{"formula": "ZrF3⁺ + NH2 + 2e⁻ channel in electron ionization of gas-phase ZrF3(NH2)", "xc": "r²SCAN-D4//ωB97X-D3(BJ)", "remark": "not checked against measurements", "thermochemical threshold energy at 0 K [eV]": 12.05}
{"formula": "gas-phase dissociative ionization e⁻ + Al(acac)3 → Al(acac)2⁺ + acac + 2 e⁻", "case": "acac: acetylacetonato", "xc": "B2GP-PLYP-D3(BJ)//ωB97X-D3(BJ)", "remark": "not checked against measurements", "thermochemical threshold energy at 0 K [eV]": 9.14}
{"formula": "gas-phase DEA reaction CFClI2 + e⁻ → CFClI + I⁻", "xc": "B2GP-PLYP-D3(BJ)//ωB97X-D3(BJ)", "remark": "not checked against measurements", "thermochemical threshold energy at 0 K [eV]": -1.10}
{"formula": "the gas-phase dissociative ionization e⁻ + Ir(OH)3 → Ir(OH)2 + OH⁺ + 2 e⁻", "xc": "ωB97M-V//ωB97X-D3(BJ)", "remark": "not checked against measurements; a ground state's spin is unsure; spin-contaminated", "thermochemical threshold energy at 0 K [eV]": 16.13}
{"formula": "the gas-phase dissociative electron attachment e⁻ + SeOF2 → SeOF⁻ + F", "xc": "CCSD(T)//ωB97X-D3(BJ)", "remark": "not checked against measurements", "thermochemical threshold energy at 0 K [eV]": 1.99}
{"formula": "the gas-phase dissociative ionization e⁻ + Hf(OMe)4(AsH3) → Hf(OMe)3(AsH3)⁺ + OCH3 + 2 e⁻", "xc": "r²SCAN-D4//ωB97X-D3(BJ)", "remark": "not checked against measurements", "thermochemical threshold energy at 0 K [eV]": 9.41}
{"formula": "gas-phase dissociative ionization e⁻ + CH2tBu → tBu + CH2⁺ + 2 e⁻", "case": "parent molecule: neopentyl radical", "xc": "PBE0-D3(BJ)//ωB97X-D3(BJ)", "remark": "not checked against measurements", "thermochemical threshold energy at 0 K [eV]": 14.38}
{"formula": "gas-phase dissociative ionization e⁻ + BCl2(OPh) → BCl(OPh)⁺ + Cl + 2 e⁻", "xc": "PBE0-D3(BJ)//ωB97X-D3(BJ)", "remark": "not checked against measurements", "thermochemical threshold energy at 0 K [eV]": 11.67}
{"formula": "gas-phase dissociative ionization e⁻ + IrMe(CO)3 → IrMe(CO)2 + CO⁺ + 2 e⁻", "xc": "PBE0-D3(BJ)//ωB97X-D3(BJ)", "remark": "not checked against measurements", "thermochemical threshold energy at 0 K [eV]": 15.96}
{"formula": "gas-phase DEA reaction Ge(O)H2 + e⁻ → Ge(O)H + H⁻", "xc": "B2GP-PLYP-D3(BJ)//ωB97X-D3(BJ)", "remark": "not checked against measurements", "thermochemical threshold energy at 0 K [eV]": 2.48}
{"formula": "gas-phase DEA reaction IrOCl4 + e⁻ → IrCl4 + O⁻", "xc": "CCSD(T)//ωB97X-D3(BJ)", "remark": "not checked against measurements; some of this molecule's thresholds have a large triples correction", "thermochemical threshold energy at 0 K [eV]": 1.73}
{"formula": "dipolar dissociation (DD) channel e⁻ + RhOI2 → I⁻ + [RhOI]⁺ + e⁻ (gas phase)", "xc": "r²SCAN-D4//ωB97X-D3(BJ)", "remark": "not checked against measurements; a ground state's spin is unsure", "thermochemical threshold energy at 0 K [eV]": 8.21}